First-principles data

CsCa2Cr2H11 [I4/mmm] was studied in DFT-r2SCAN, where its speed of the fastest magnons equals 11 km/s.